Calculated properties

With r2SCAN, we obtain for Cs2SF6 (space group P4mm, #99) a formation energy of -2.24 eV/atom.
With r²SCAN+D4, we obtain for ZrSiO4 (space group R-3m, #166) a formation energy of -3.19 eV/atom. Experiment gives ZrSiO4 (zircon, I41/amd) a formation enthalpy of -2034.2 kJ/mol (298.15 K).
Calculations on Sb2OCl8 (space group P-1) with r²SCAN+D4 yield a formation energy of -0.85 eV/atom.
With PBE, we obtain for LiBeBN2 (space group P4_2/m, #84) a formation energy of -0.83 eV/atom.
With r²SCAN+U, we obtain for MnAl2TiO6 (space group R3, #146) a formation energy of -3.05 eV/atom.
Calculations on W2C (space group Pbcn, #60) with r2SCAN yield a formation energy of -0.01 eV/atom. Experimentally, W2C (phase not stated) has a formation enthalpy of -26.359 kJ/mol, or -0.091064 eV/atom (298 K).
Calculations on NaReO4 (space group I41/a) with r2SCAN yield a formation energy of -1.98 eV/atom. When it is measured, the formation enthalpy is -1042 kJ/mol (298.15 K).
With r2SCAN, we obtain for RbOCN (space group R3m, #160) a formation energy of -1.06 eV/atom.